crystal  case  functional  remark  forward energy barrier [eV]  activation energy of the reverse reaction [eV]  ΔE$_{rxn}$ [eV]
Si dangling bond (three O back bonds) near the SiO$_{2}$/Si(001) interface (model 3)  3.6 Å into the amorphous SiO2 from interface 2, total charge 0, reaction: Si-H + H2O → Si-OH + H2  r2SCAN  one path at one site in one model; not checked against measurements  1.51  2.20  -0.68
an O vacancy near the interface of SiO2 on the polar faces of 4H-SiC (model 3)  0.6 Å into the amorphous SiO2 from interface 2, the C face, (000-1), of 4H-SiC against SiO2, total charge 0, reaction: Si-C + H2O → Si-OH + H-C  r2SCAN+rVV10  one path at one site in one model; the bonds that change differ from those named; may include a change elsewhere in the stack; not checked against measurements  3.01  3.15  -0.14